Within HSE06 on r²SCAN geometries, an In atom (with a share of the trapped electrons; neighbours O at 2.21, 2.23, 2.29 and 2.42 Å; nearest metal In at 3.22 Å; 1.77 Å from the defect) at an O vacancy (charge 0; the missing O was bonded to 4 In; nearest metals In at 1.8 Å, In at 2.1 Å, In at 2.4 Å, In at 2.6 Å and In at 3.8 Å) in amorphous 3:1:1 indium-gallium-zinc oxide (remark: such values missed their lab check, which had only other elements; a learned potential made the glass) is found to have a ¹¹⁵In C_Q of 244 MHz and a η (EFG) of 0.27.
An In atom (bonded to 4 O at 1.99 to 2.20 Å) in amorphous In-Ga mixed oxide with a molar In-to-Ga ratio of 2:1 (defect-free, quenched sample 5) was studied in HSE06 on r²SCAN geometries (remark: such values missed their lab check, which had only other elements; a learned potential made the glass), where its ¹¹⁵In C_Q equals -368 MHz.
An In atom (bonded to 6 O at 2.10 to 2.29 Å) (the higher in coupling of 2 such) in amorphous In-Zn mixed oxide with a molar In-to-Zn ratio of 5:1 (defect-free, quenched sample 6) was studied in HSE06 on r²SCAN geometries (remark: such values missed their lab check, which had only other elements; a learned potential made the glass; the sign means little, as η is near 1), where its ¹¹⁵In C_Q equals 109 MHz.
Within HSE06 on r²SCAN geometries, an In atom (bonded to 6 O; to 5 O without the defect; 2.84 Å from the defect) at two interstitial H from a split H2 (charge 0; as one H on metal and a hydroxyl; the metals nearest to either H are In at 1.9 Å, In at 2.0 Å, In at 2.5 Å, In at 2.6 Å and In at 2.7 Å) in amorphous 10:1:1 indium-gallium-zinc oxide (remark: such values missed their lab check, which had only other elements; a learned potential made the glass) is found to have a ¹¹⁵In C_Q of 320 MHz.